Calculated properties

PtPdCu2 in Fm-3m by PBEsol => minimum optical phonon frequency ω_min at the Γ point (imaginary modes negative) 138.7 cm-1
clinopyroxene CaFeGe₂O₆ by PBEsol => minimum optical phonon frequency ω_min at the Γ point (imaginary modes negative) 86.39 cm-1
Sc3RhGaAl2Sn2 in Amm2 by PBEsol => minimum optical phonon frequency ω_min at the Γ point (imaginary modes negative) 102.1 cm-1
TaCoNiSi₃ in R3m, #160 by PBEsol => minimum optical phonon frequency ω_min at the Γ point (imaginary modes negative) 127.0 cm-1
TlCuS in P4/nmm by LDA => minimum optical phonon frequency ω_min at the Γ point (imaginary modes negative) 36.06 cm-1
Zr₂Ta₃C₅ in I4/mmm, #139 by PBEsol => minimum optical phonon frequency ω_min at the Γ point (imaginary modes negative) 98.84 cm-1
Fe₂Ni₅ in R3̄m, #166 by MACE-MPA-0 (machine-learned potential) => minimum optical phonon frequency ω_min at the Γ point (imaginary modes negative) 58.67 cm-1
La2Au6Al in P-3m1 by SevenNet-l3i5 (machine-learned potential) => minimum optical phonon frequency ω_min at the Γ point (imaginary modes negative) 44.05 cm-1
Au₅Ag₄Zn in P4/mmm, #123 by SevenNet-0 (machine-learned potential) => minimum optical phonon frequency ω_min at the Γ point (imaginary modes negative) 15.71 cm-1
TaWCr₂ in Fm3̄m, #225 by PBEsol => minimum optical phonon frequency ω_min at the Γ point (imaginary modes negative) 177.8 cm-1
WRh₃ in Pm3̄m, #221 by PBEsol => minimum optical phonon frequency ω_min at the Γ point (imaginary modes negative) 100.9 cm-1
YPd₂Sn₂ in P4/nmm, #129 by PBEsol => minimum optical phonon frequency ω_min at the Γ point (imaginary modes negative) 34.20 cm-1